First-principles data

crystal; space group; case; method; remark; result
Pt7Ni4; P-1; -2% biaxial strain in the (010) plane; GGA-PBEsol; -; magnetic moment 0.38 Bohr magnetons per atom
NiRuAl3; Cmmm; -; GGA-PBEsol; -; V/N 13.1 Å³/atom
GaAlSb2; P-4m2; P-4m2 order with 67% unlike pairs; DFT-LDA; doubtful: it includes the strain energy of another functional's geometry; total energy minus that of the P-4m2 configuration in which 22% of pairs are unlike 2.569 meV/atom
In4CO4; Cmc21; -; HSE06@PBE; -; theoretical direct gap E_g,dir 2.249 eV
Ga5Al2P4Sb3; R3m; (10-10) plane strained biaxially by -1.2%; r²SCAN; -; strain perpendicular to the (10-10) plane 0.804 %
IrAl2; Fm-3m; -2% axial strain in the [111] direction; WC; -; "DOS near E_F (about ±0.2 eV) 0.416 states/eV per atom; ⟨v_F⟩ 8.467 10⁵ m/s"
Cd4GeSiO8; P2/m; -; LAK; -; conduction-band effective mass 0.22 m₀
In5AlP6; Pm; (010) plane strained biaxially by +0.75%; HSE; -; "unit-cell parameter a 7.187 Å; lattice parameter b 4.099 Å; lattice parameter c 10.16 Å; theoretical density 4.364 g cm⁻³; average nearest-neighbor distance 2.496 Å; shortest In–X distance (X in the first shell) 2.534 Å"